DFT results

When a vacancy of Te next to interstitial H in zinc-blende CdTe (F-43m) (in its lowest form at each charge) is calculated with DD-r²SCAN (remark: not checked against measurements), the lowest of the three principal elastic dipole components, charge -1, Fermi level pinned to the VBM (positive = lattice dilation) is -12.8 eV, the elastic dipole tensor, middle principal component, q = -1, E_F at VBM, positive if the defect expands the lattice is -12.4 eV and the largest elastic dipole eigenvalue at charge -1, Fermi energy at the valence-band maximum (positive if the lattice expands) is -6.7 eV.
We ran PBEsol ΔSCF on r²SCAN+rVV10 geometries on a surface Hf atom (bonded to 6 O, and to I of the adsorbate; 3.1 Å below the adsorbate-free surface's top heavy atom) beside intact adsorbed SiI4 on a-HfO2 (6.7 OH/nm²) (adsorption density 0.84 nm⁻²) (remark: its lab check passed, but had no case like this; one small patch, and a learned potential made the glass; at best metastable, as a reacted form is lower; less sure for a transition metal in a compound) and found that its Hf 4f7/2 binding energy shift relative to the substrate peak is 0.35 eV.
We ran r²SCAN+rVV10 on a free-standing (101) film of 8 cation layers cut from polar orthorhombic (Pca21) Hf0.5Zr0.5O2 (polar axis c, Hf and Zr in alternate planes, with 3 H2O taken up on each face per 37 Å² cell) (remark: not checked against measurements; it may have no barrier to the lower form; sensitive to the arrangement of H; only metastable; the k-mesh can miss a band edge) and found that its surface ionization energy at the positive end of the polarization is 4.29 eV and its χ (P⁺ surface) is 1.13 eV.
When an N atom (in C7H11HfN; bonded to 2 C and Hf; accepting 2 H bonds from O) of the adsorbed product of the step O-H* + O-Hf(C5H5)(NMe2)2* → (O)2Hf(C5H5)(NMe2)* + HNMe2 (earlier: HfCp(NMe2)3 binds at O-H and loses NMe2 as HNMe2) on hydroxylated hexagonal La2O3(0001), with 10.0 OH per nm² (coverage 0.83 per nm²) is calculated with HSE06 ΔSCF on r²SCAN+rVV10 geometries (remark: its lab check passed, but had no case like this; one of several forms of this termination; the surface is metastable, as it has a lower form; the product may have lower forms; a little less sure, as it converged slowly), the N 1s binding energy (referenced to the vacuum level of the adsorbate-free surface, calibrated to one measured line) is 402.01 eV.
We ran PBEsol (partly with r²SCAN force constants) + T-matrix and Boltzmann transport on P-site H in cubic BP (q = -1, S = 1/2, H relaxed off-site, no electron-phonon scattering, defect density 1e20 cm⁻³) (remark: the same calculation in r2SCAN missed its lab check on dopants that give free carriers; leaves out scattering by the defect's spin or reorientation; from a small supercell, whose images affect the defect strongly) and found that its lattice thermal conductivity at 300 K with a boundary scattering length of 20 nm is 23.2 W/(m K), its lattice thermal conductivity at 300 K with a boundary scattering length of 100 nm is 44.3 W/(m K) and its lattice thermal conductivity at 300 K with a boundary scattering length of 1000 nm is 68.1 W/(m K).
We ran DD-PBE0 on HSE06 geometries on In-site Tc in bixbyite In2O3 (charge +2, spin 1, on the In site with 6 O at a mean 2.19 Å, about C2 symmetry, nucleus: In with 6 O at 2.10 to 2.37 Å, 3.41 Å from the atom with the most spin, mean of 2 alike) and found that its quadrupolar coupling constant C_Q of ¹¹⁵In is -82.2 MHz and its Voronoi atomic spin population ρ is 0.005 electrons.
When an F atom (bonded to W; one of 6 alike) of intact adsorbed WF6 on clean GaAs(110) surface (adsorption density 0.74 nm⁻²) is calculated with r²SCAN ΔSCF on r²SCAN+rVV10 geometries (remark: its lab check passed, but had no case like this; less sure, as electrons probably drifted into a level that the hole pulls down), the F 1s binding energy (referenced to the vacuum level of the adsorbate-free surface, calibrated to one measured line) is 690.11 eV.
When the gas-phase oxidative addition Ir(acac)(cod) + CH3CH2I → Ir(C2H5)(acac)(cod)I (acac: acetylacetonate, cod: 1,5-cyclooctadiene) is calculated with ωB97X-D3(BJ), the entropy of activation at 298 K and 1 bar (singlet pathway, from separated reactants) is -183.8 J/(mol K) and the vibrational zero-point component of Δ‡H on the singlet PES referenced to the separated reactants is 0.0 kJ mol⁻¹.
When an O atom (bonded to 2 In and 1 Ga at 1.89 to 2.19 Å) in amorphous In-Ga-Zn-O (In:Ga:Zn = 2:1:3) (pristine, quenched model 6) is calculated with LAK on r²SCAN geometries (remark: such values missed their lab check; a learned potential made the glass), the ¹⁷O C_Q is 5.15 MHz.
We ran LDA on a vertically stacked bilayer of ZrSSe over ZrSe2 (ZrSSe ordered S-Zr-Se from below) in AbC AbC stacking (anion positions in capital letters, lowest plane first, strained to remove the lattice mismatch) (remark: not checked against measurements; rough, as the gap is nearly or fully closed) and found that its VBM energy with the top-side vacuum level set to zero is -5.653 eV and its E_CBM w.r.t. the vacuum above the top surface is -5.540 eV.
When N on O's site in anatase TiO2 (I41/amd) (net spin 2 μB at charge +3 and 1 μB at charge +2, in a metastable form at charge +3) is calculated with HSE06 (remark: one charge is never the lowest (negative U); one vibration describes it poorly; the host also self-traps holes; such barriers missed their lab check, and real ones can be far lower), the ΔE_b for hole capture, q = +2 (classical, from potential energy curves along the configuration coordinate) is 0.02 eV and the Marcus hole-capture barrier, q = +2 is 0.01 eV.
We ran LAK ΔSCF on r²SCAN geometries on a Zr atom (bonded to 7 O at 2.06 to 2.28 Å; bonded to the added O; 2.7 Å into the orthorhombic Hf0.5Zr0.5O2 from the electrode's outer plane that the polarization points towards) at interstitial O (1.9 Å into the orthorhombic Hf0.5Zr0.5O2 from the electrode's outer plane that the polarization points towards) in a stack of orthorhombic Hf0.5Zr0.5O2 film between (001)-oriented tungsten electrodes, with 6.0 extra oxygen atoms per square nanometer (remark: atoms' shifts narrowly missed their lab check; one small model of the interface; the stack has a lower, rebuilt form; includes a wider rearrangement of the stack; a final state screened by an electron from the metal, up to 1 eV under the poorly screened one; the oxide's binding energies are probably too high) and found that its Fermi-referenced Zr 3d binding energy of the solid minus the vacuum-referenced value for ZrF4 gas is -9.20 eV.
We ran HSE06 on Nb on Ge's site in diamond-cubic Ge (Fd-3m) (at the measured lattice, charge -1, spin 1, about Td symmetry, nucleus: Nb with 4 Ge at 2.53 Å, part of the defect and with the most spin) (remark: not checked against measurements) and found that its ⁹³Nb NQCC is 0.00 MHz.
When an In atom (bonded to 5 O and 1 H; to 6 O without the defect; 1.89 Å from the defect) at interstitial H (charge -1; as H on metal; nearest metals Zn at 1.7 Å, In at 1.9 Å, Zn at 2.6 Å, In at 3.2 Å and In at 3.3 Å) in amorphous In-Ga-Zn-O (In:Ga:Zn = 5:1:3) is calculated with r2SCAN (remark: not checked against measurements; a learned potential made the glass; usually not the lowest form at this charge; includes a lasting rearrangement of the glass; without the cell's charged background, about 0.2 eV higher per unit of positive charge; with the core hole its sign may differ), the initial-state In 1s core-level binding energy shift relative to the In average in the defect-free film is 0.12 eV and the In 1s binding energy shift in the initial-state approximation, relative to the same atom without the defect is 0.09 eV.
We ran r2SCAN on an In atom (with a share of the trapped electrons; neighbours O at 2.13, 2.18, 2.22, 2.25 and 2.62 Å; nearest metal Zn at 2.74 Å; 1.96 Å from the defect) at an O vacancy (charge 0; the missing O was bonded to 3 In and 1 Zn; nearest metals Zn at 1.6 Å, In at 2.0 Å, In at 2.0 Å, In at 2.9 Å and In at 3.1 Å) in amorphous oxide of In and Zn in the atomic ratio 1:1 (remark: such values missed their lab check, which had only other elements; a learned potential made the glass) and found that its ¹¹⁵In NMR quadrupolar coupling parameter C_Q is 246 MHz and its asymmetry parameter η of the electric field gradient tensor is 0.69.
We ran HISS on a near-interface O vacancy at SiO2 on fully relaxed Si0.25Ge0.75(001) (1.4 Å into the amorphous SiO2 from interface 1, total charge 0, reaction: Si-Si + H2 → Si-H + H-Si) (remark: one path at one site in one model; not checked against measurements) and found that its energy at the top of the minimum-energy path relative to the unreacted neutral site and isolated H2 is 2.88 eV.
We ran r²SCAN+rVV10 on the band of the Si-H stretch of SiH bonded to three C (4 modes per cell) at the reacting site after the step Si-H* + Hf(NMe2)4 → Si-Hf(NMe2)3* + HNMe2 on (0001)-oriented SiC (4H polytype) with one hydrogen atom bonded to each uppermost silicon atom (1.0 nm² per periodic cell) (remark: the product may have lower forms) and found that its d_avg of the bonds involved in the stretching mode is 1.496 Å and its Cartesian spring constant between the bonded atoms along the internuclear axis is 14.9 eV/Å².
When an In atom (bonded to 5 O; to 6 O without the defect; 2.47 Å from the defect) at an O vacancy (charge 0; the missing O was bonded to 4 In; nearest metals In at 1.5 Å, In at 2.2 Å, In at 2.2 Å, In at 2.5 Å and In at 3.7 Å) in amorphous In-Ga oxide (In:Ga = 3:1) is calculated with LAK on r²SCAN geometries (remark: such values missed their lab check, which had only other elements; a learned potential made the glass), the ¹¹⁵In NMR quadrupolar coupling parameter C_Q is 271 MHz.
We ran LC-ωPBE-D3(BJ)/SMD//B3LYP-D4 on the aqueous cleavage of the Si-Si bond of Si(OH)3-SiH2F (a cluster model of silicon) by HF2⁻ (3 further explicit waters, etchant at 1 mol/L, associative path) (remark: this method missed its lab check) and found that its Gibbs energy ΔG of the post-reactive complex relative to the reactants at infinite separation (25 °C) is -102.6 kJ mol⁻¹.
When the gas-phase dissociative electron attachment e⁻ + Nb(O)HEt2 → Nb(O)Et2⁻ (rearranged) + H is calculated with ωB97M-V//ωB97X-D3(BJ) (remark: not checked against measurements; a ground state's spin is unsure), the 0 K thermochemical limit for the reaction is 2.32 eV.
When the reaction Al(CH3COO)* + F* + CH3COOH(g) → Al(CH3COO)2* + HF(g) at a top Al atom (originally bonded to 5 F) on 5-coordinate surface site on α-AlF3(01-12) (1.92 nm² slab cell) is calculated with ωB97M-V//r²SCAN+rVV10 (remark: not checked against measurements; a state may be metastable), the reaction energy of the ligand uptake step is 0.00 eV.
We ran r2SCAN on Si on Al's site next to Te on As's site in zinc-blende AlAs (F-43m) (charge 0, C3v symmetry, local vibrational mode: the 2nd highest of 3, mostly of atoms other than the defect's Si, 2-fold degenerate, in a phonon gap) (remark: its lab check passed, but had no case like this) and found that its harmonic frequency is 304 cm^-1, its harmonic frequency calculated in the 64-atom host supercell with one k-point is 300 cm^-1 and its wavenumber ν̃ in the harmonic approximation (Si-30 replacing Si-28 on the defect's Si site) is 304 cm^-1.
We ran r²SCAN with semicore states on an O atom (bonded to 2 In and 1 Ga at 1.91 to 2.15 Å) in amorphous In-Ga-Zn-O (In:Ga:Zn = 3:1:1) (pristine, quenched model 5) (remark: such values missed their lab check; a learned potential made the glass) and found that its ¹⁷O C_Q is 5.52 MHz.
We ran r²SCAN+rVV10 on the reaction Mg-O + NH3 → Mg-NH2 + H-O of one molecule with one Mg-O bond in a-MgSiO3 (a single bond of length 1.97 Å selected for low TS energy, target Mg bound to 4 O, departing O bound to 1 Si plus 2 Mg at 91° and 141° from the bond) (remark: barely checked against measurements; a learned potential made the glass; other bonds change too; probably about 0.2 eV too low, to judge by coupled cluster on molecules; the search is unsure in glasses with a metal; the attacked bond doesn't fully break) and found that its transition state energy E_TS (referenced to the free gas and pristine glass) is 0.52 eV and its activation energy relative to the molecule's lowest-energy state next to the bond is 1.50 eV.
When vacancy-compensated Ga-doped Hf0.75Zr0.25O2 in the antipolar Pbca structure, 6.25% Ga on cation sites, 1.56% V_O on O sites (no applied stress, one SQS realization with cell contents Hf23Zr7Ga2O63) is calculated with HSE06 on r²SCAN+rVV10 geometries (remark: not checked against measurements), the HOMO energy relative to the polar Pca2_1 phase, anion-aligned is 0.01 eV and the ΔE_C relative to the polar Pca21 phase (aligned at the anions) is 0.06 eV.
We ran transition-state theory with Eckart tunneling on ωB97M-V//ωB97X-D3(BJ) on the protonolysis reaction WBr3Cl2(g) + HCl(g) → WBr2Cl3(g) + HBr(g) (remark: this method missed its lab check on rates; strong spin-orbit coupling is left out) and found that its log₁₀ of the second-order rate constant (cm³ molecule⁻¹ s⁻¹) in the infinite-pressure limit at 100 °C is -16.3, its log₁₀ of the second-order rate constant (cm³ molecule⁻¹ s⁻¹) in the infinite-pressure limit at 200 °C is -15.8, its log₁₀ of the second-order rate constant (cm³ molecule⁻¹ s⁻¹) in the infinite-pressure limit at 300 °C is -15.4 and its log₁₀ of the second-order rate constant (cm³ molecule⁻¹ s⁻¹) in the infinite-pressure limit at 400 °C is -15.1.
We ran PBEsol on HSE06 geometries on an O vacancy (charge 0; 0.8 Å into the monoclinic HfO2 from the interface; nearest its centre are Hf at 1.7 Å, Hf at 1.8 Å and O at 2.5 Å) in a stack of monoclinic HfO2(001) film on an amorphous SiO2 substrate (remark: atoms' shifts narrowly missed their lab check; one small model of the interface) and found that its defect-induced initial-state Hf 4f CLS of a single atom at 1.7 Å from the centre of the defect is 0.00 eV, its defect-induced initial-state Hf 4f CLS of a single atom at 1.8 Å from the centre of the defect is 0.32 eV, its defect-induced initial-state O 1s CLS of a single atom at 2.5 Å from the centre of the defect is 0.32 eV, its defect-induced initial-state O 1s CLS of a single atom at 2.8 Å from the centre of the defect is 0.20 eV, its defect-induced O 1s core-level binding energy shift (initial-state approximation, mean of 2 atoms at 2.9 Å from the defect centre, lower-valued of 2 groups there) is 0.07 eV and its defect-induced ΔE_B(O 1s) (initial state, one atom 2.9 Å from the defect center, higher of 2 distinct values there) is 0.18 eV.
When an O atom (neighbours Zn at 1.92 Å (which has 4 O), Zn at 1.94 Å (4 O), Zn at 1.98 Å (4 O); 2.41 Å from the defect) at interstitial H (charge -1; as H on metal; nearest metals Zn at 1.7 Å, Zn at 1.7 Å, Zn at 2.2 Å, Zn at 2.8 Å and Zn at 3.4 Å) in amorphous oxide of Ga and Zn in the atomic ratio 1:5 is calculated with HSE06 ΔSCF on r²SCAN geometries (remark: not checked against measurements; a learned potential made the glass; usually not the lowest form at this charge; without the cell's charged background, about 0.2 eV higher per unit of positive charge), the O 1s core-level shift (CLS) from the mean O binding energy in the pristine film is -1.08 eV.
When the gas-phase dissociation SiF3(hmds) → SiF2(hmds) + F (hmds: bis(trimethylsilyl)amido) is calculated with r²SCAN-D4//ωB97X-D3(BJ) (remark: not checked against measurements), the bond dissociation energy (BDE) at 0 K is 6.87 eV.
When the reaction cyclo[C(CH2CH)CHCHCHCH]* → cyclo[C(CH2C)CHCHCHCH]* + H* on Ir(100) is calculated with rev-vdW-DF2, the breaking C-H bond distance at the TS is 1.41 Å, the TS imaginary mode frequency with a frozen slab (absolute value) is 697 cm^-1, the Q_ads^TS (Bader, net) is -0.33 e and the zero-point energy contribution to the forward activation barrier is -0.14 eV.
When Sc at the Mo(001)/TiN(001) coincidence interface (ground-state solute site, one solute per 0.79 nm² of interface, lattice-matched at 8:9 surface cells with a 45° twist, TiN strained by -0.7% and -0.7%) is calculated with r2SCAN (remark: an idealized interface, with no sites tried inside the TiN), the nearest N neighbor distance of the Sc solute is 2.30 Å, the nearest Mo neighbor distance of the Sc solute is 2.91 Å, the nearest Ti neighbor distance of the Sc solute is 3.14 Å, the q_Bader of the Sc solute is 1.53 e, the m_Hirshfeld of the Sc solute is 0.00 μ_B and the volume of the Voronoi polyhedron around the Sc solute is 18.5 Å^3.
When an O atom (bonded to 2 Ga and 1 Zn at 1.80 to 2.19 Å) in amorphous In-Ga-Zn-O (In:Ga:Zn = 1:4:1) (pristine, quenched model 4) is calculated with r²SCAN with semicore states (remark: such values missed their lab check; a learned potential made the glass), the ¹⁷O C_Q is 6.37 MHz.